ScGaSn2 in P4/mmm by r²SCAN => Ga NQCC (absolute value) 23.6 MHz, highest NQR transition frequency for Ga 11.8 MHz, electric field gradient (EFG) Vzz at tin nuclei 12.7 ×10²¹ V/m², ηQ(Sn) 0.44
tetragonal Bi₂Ba₄N in No. 139 by r2SCAN+rVV10 => N NQCC (absolute value) 0.255 MHz, highest NQR transition frequency for N 0.191 MHz
tetragonal AlLaSi in No. 109 by r²SCAN => Al NQCC (absolute value) 1.38 MHz, highest NQR transition frequency for Al 0.368 MHz, electric field gradient (EFG) Vzz at silicon nuclei -1.36 ×10²¹ V/m², ηQ(Si) 0.74
K3LiMg2Cl8 in P-3m1 by r2SCAN+rVV10 => Mg NQCC (absolute value) 6.13 MHz, highest NQR transition frequency for Mg 1.84 MHz
tetragonal TaIrZnO₆ in No. 102 by r²SCAN => Ta NQCC (absolute value) 1123 MHz, highest NQR transition frequency for Ta 231 MHz
monoclinic Ga₃Ni₂La₂ in No. 12 by r²SCAN => Ni NQCC (absolute value) 10.4 MHz, highest NQR transition frequency for Ni 5.23 MHz
Y3RuBi in P21/m by r2SCAN+rVV10 => Bi NQCC (absolute value) 215 MHz, highest NQR transition frequency for Bi 34.1 MHz
hexagonal TiBaTe₃ in No. 194 by r2SCAN+rVV10 => Ti NQCC (absolute value) 17.1 MHz, highest NQR transition frequency for Ti 3.66 MHz, electric field gradient (EFG) Vzz at tellurium nuclei -7.84 ×10²¹ V/m², ηQ(Te) 0.18
monoclinic Pd₆MgSb₂ in No. 12 by r²SCAN => Sb NQCC (absolute value) 61.4 MHz, highest NQR transition frequency for Sb 17.4 MHz
orthorhombic HgCuCsSe₂ in No. 67 by r2SCAN+rVV10 => Cu NQCC (absolute value) 52.0 MHz, highest NQR transition frequency for Cu 26.4 MHz, electric field gradient (EFG) Vzz at selenium nuclei -9.66 ×10²¹ V/m², ηQ(Se) 0.85
rhombohedral CuBaGe₂ in No. 166 by r²SCAN => Cu NQCC (absolute value) 8.48 MHz, highest NQR transition frequency for Cu 4.24 MHz, electric field gradient (EFG) Vzz at germanium nuclei -0.31 ×10²¹ V/m², ηQ(Ge) 0.00, Ge NQCC (absolute value) 1.45 MHz, highest NQR transition frequency for Ge 0.241 MHz
tetragonal GaCu₂BaSe₄ in No. 121 by r²SCAN => Cu NQCC (absolute value) 6.42 MHz, highest NQR transition frequency for Cu 3.21 MHz, electric field gradient (EFG) Vzz at gallium nuclei -1.07 ×10²¹ V/m², ηQ(Ga) 0.00, Ga NQCC (absolute value) 4.42 MHz, highest NQR transition frequency for Ga 2.21 MHz
tetragonal Ga₂Ni₉Sb in No. 123 by r²SCAN => Sb NQCC (absolute value) 63.6 MHz, highest NQR transition frequency for Sb 19.1 MHz
cubic RuLiRb₂F₆ in No. 225 by r²SCAN => Li NQCC (absolute value) 0.052 MHz, highest NQR transition frequency for Li 0.026 MHz, electric field gradient (EFG) Vzz at ruthenium nuclei -23.4 ×10²¹ V/m², ηQ(Ru) 0.00, Ru NQCC (absolute value) 261 MHz, highest NQR transition frequency for Ru 78.2 MHz
orthorhombic FeCoBiO₅ in No. 55 by r2SCAN+U => Co NQCC (absolute value) 6.97 MHz, highest NQR transition frequency for Co 1.47 MHz, electric field gradient (EFG) Vzz at iron nuclei -2.15 ×10²¹ V/m², ηQ(Fe) 0.92
rhombohedral La₈GeAs₃Se₄ in No. 166 by r2SCAN+rVV10 => As NQCC (absolute value) 10.0 MHz, highest NQR transition frequency for As 5.32 MHz